First-principles data

Compound  Case  Theory  Remark  Total cross section for ionization by electron impact at 10 eV [Å²]  Total cross section for ionization by electron impact at 12 eV [Å²]  Total cross section for ionization by electron impact at 15 eV [Å²]  Total cross section for ionization by electron impact at 20 eV [Å²]  Total cross section for ionization by electron impact at 30 eV [Å²]  Total cross section for ionization by electron impact at 50 eV [Å²]
gaseous SiEtF  name: ethylfluorosilicon  binary-encounter-Bethe (BEB) theory on G0W0 levels//ωB97X-D3(BJ)  not checked against measurements  0.200  0.599  1.51  3.71  7.00  9.66